Simulation summary

r2SCAN gives Ag3Zn6Ga2BO12 [I222] (+2.25% biaxial strain in the (010) plane) a total energy per atom referenced to zero strain of 3.984 meV/atom and an average in-plane stress (σ_xx + σ_yy)/2 (tensile > 0) of 2.377 GPa.
GFN1-xTB (tight binding) predicts that GaAl4As5 [I-4m2] (+2% uniaxial strain along [110]) has a total energy per atom referenced to zero strain of 1.420 meV/atom and a uniaxial stress σ (positive in tension) of 1.068 GPa.
SevenNet-0 (machine-learned potential) predicts that Ag2FeCuP2O8 [P-4] (-1.5% uniaxial strain along [001]) (remark: doubtful: it relaxed to a cell whose proportions differ from the given one's by over 8%) has a total energy per atom referenced to zero strain of 0.063 meV/atom and a uniaxial stress σ (positive in tension) of -0.097 GPa.
MACE-MPA-0 (machine-learned potential) gives rutile SnO2 (+3% biaxial strain in the (100) plane) a total energy per atom referenced to zero strain of 17.09 meV/atom and an average in-plane stress (σ_xx + σ_yy)/2 (tensile > 0) of 7.199 GPa.
PET-OMat-S (machine-learned potential) gives La3FeAl2O9 [Cmmm] (+1.6% uniaxial strain along [010], other dimensions held) a total energy per atom referenced to zero strain of 2.682 meV/atom and a uniaxial stress σ (positive in tension) of 4.717 GPa.
SevenNet-l3i5 (machine-learned potential) predicts that Nb12O29 [C2/m] (+1.6% biaxial strain in the (100) plane, other dimensions held) has a total energy per atom referenced to zero strain of 7.781 meV/atom and an average in-plane stress (σ_xx + σ_yy)/2 (tensile > 0) of 5.121 GPa.
r2SCAN+D3(BJ) predicts that SrB6 [Pm-3m] (-2.25% uniaxial strain along [110], other dimensions held) has a total energy per atom referenced to zero strain of 5.471 meV/atom and a uniaxial stress σ (positive in tension) of -7.286 GPa.
rev-vdW-DF2 gives monoclinic Ba2BiTaO6 (-1% uniaxial strain along [100]) a total energy per atom referenced to zero strain of 0.867 meV/atom and a uniaxial stress σ (positive in tension) of -1.694 GPa.